Formula	Space group	System	Functional	Remark	Result
LiCuInAlTe2S2	P1	-	PBEsol	-	reciprocal of the direction-averaged inverse hole effective mass 0.370 m0; polycrystalline shear modulus in the Voigt-Reuss-Hill approximation 19.97 GPa; E_Hill 52.55 GPa; frequency of the highest optical mode at Γ in the computed cell 412.1 cm-1; enthalpy of mixing ΔH_mix from the I-4 end members LiCuInAlTe4 and LiCuInAlS4 21.81 meV atom⁻¹; νH 0.316
Sr6STeSe4	C2/m, no. 12	-	r2SCAN	-	softest optical mode frequency at q = 0 (negative if unstable) 80.31 cm-1; mean electronic dielectric constant ε∞ 4.751; directionally averaged long-wavelength refractive index 2.180
Be2GeTiP4	I-4, no. 82	-	LDA	-	theoretical direct band gap 0.860 eV
aluminum indium tin oxide (Al3InSnO8)	Cm, no. 8	-	PBEsol	-	polycrystalline shear modulus in the Voigt-Reuss-Hill approximation 69.49 GPa; E_Hill 181.2 GPa; frequency of the highest optical mode at Γ in the computed cell 825.2 cm-1; enthalpy of mixing ΔH_mix from the C2/m end members In4SnO8 and Al4SnO8 17.76 meV atom⁻¹; νH 0.304; longitudinal sound velocity vl (polycrystalline) 7.129 km s⁻¹
HfZrTi2S8	P3m1	-1% uniaxial strain along [11-20]	r2SCAN+D3(BJ)	-	elastic strain energy 0.942 meV atom⁻¹; applied uniaxial stress (σ > 0 for tension) -1.462 GPa
Ta-Mo compound Ta2Mo3	I4/mmm, no. 139	in the W2Mo3 lattice	SevenNet-0 (machine-learned potential)	-	softest optical mode frequency at q = 0 (negative if unstable) 81.80 cm-1
Ge3S2BrCl	Cm	-	PBEsol	without LO-TO splitting	maximum zone-center phonon frequency (no LO-TO splitting) 274 cm-1
Na2N3Br	P4/mbm, no. 127	-	PET-OMat-S (machine-learned potential)	-	atomic volume 17.9 Å^3/atom
Li-In compound Li2In	I4/mmm, no. 139	-	HSE06	-	density of electronic states g(E) within roughly 0.2 eV on either side of the Fermi level 0.260 states/eV per atom; mean magnitude of the group velocity on the Fermi surface 10.56 10⁵ m/s
PtV2S4Se2	C2/m, no. 12	-	r2SCAN+D3(BJ)	-	softest optical mode frequency at q = 0 (negative if unstable) 77.93 cm-1
cesium thallium bromide (CsTlBr2)	R-3m, no. 166	-	PBEsol	-	total (electronic + ionic) dielectric constant 11.0
SrPdP	P63/mmc	-	PET-OMAD-S (machine-learned potential)	-	atomic volume 21.4 Å^3/atom
Li2InGaSe4	I-4	-	HSE06	-	theoretical band-gap energy 2.85 eV
Ga4AlAsSb4	R3m	-	HSEsol	-	theoretical band-gap energy 0.00 eV
magnesium mercury zinc sulfide (MgHgZnS3)	Cm, no. 8	-	PBEsol	-	atomic volume 22.2 Å^3/atom
Ta2RuCN2	Pm, no. 6	-	HSE06	-	theoretical band-gap energy 0.00 eV
lanthanum mercury hafnium antimonide (LaHgHfSb3)	P21/m, no. 11	-	HSE06	-	density of electronic states g(E) within roughly 0.4 eV on either side of the Fermi level 0.293 states/eV per atom
Co2Pt2Al	C2/m	-	EAM (force field)	-	polycrystalline shear modulus in the Voigt-Reuss-Hill approximation 60.23 GPa; E_Hill 164.7 GPa; νH 0.367; longitudinal sound velocity vl (polycrystalline) 4.647 km s⁻¹; vt (polycrystal) 2.130 km s⁻¹; Debye temperature from elastic constants 301.0 K
Sn2CGe	P63mc, no. 186	-	PET-MAD-S 1.6 (machine-learned potential)	without LO-TO splitting	maximum zone-center phonon frequency (no LO-TO splitting) 570 cm-1
cesium vanadium chloride (CsVCl6)	C2/m, no. 12	-	PBEsol	-	atomic volume 29.7 Å^3/atom
ytterbium nickel silicide (YbNi2Si2)	I4/mmm, no. 139	biaxially strained by -0.75% in the (100) plane	MACE-MPA-0 (machine-learned potential)	-	softest optical mode frequency at q = 0 (negative if unstable) 131.9 cm-1
tetragonal PtS	-	-1.5% uniaxial strain parallel to [100]	GFN1-xTB (tight binding)	-	elastic strain energy 0.807 meV atom⁻¹; applied uniaxial stress (σ > 0 for tension) -0.876 GPa
SiBr4	I-42m, no. 121	at 2 GPa	vdW-DF2	without LO-TO splitting	maximum zone-center phonon frequency (no LO-TO splitting) 427 cm-1
cesium zinc tin chloride (Cs2ZnSnCl6)	Fm-3m, no. 225	-	vdW-DF-cx	doubtful: it includes the strain energy of another functional's geometry	E_f -1.80 eV atom⁻¹